DFT results

With r²SCAN, we obtain for H solute at the Σ13 (510)/[001] symmetrical tilt grain boundary of fcc Cu (lowest-energy site, one solute atom per 0.98 nm²) a distance between the hydrogen solute and its closest copper neighbor of 1.77 Å, a Q_Bader(H solute) of -0.29 e and a Voronoi volume V_V of solute H of 7.3 Å3.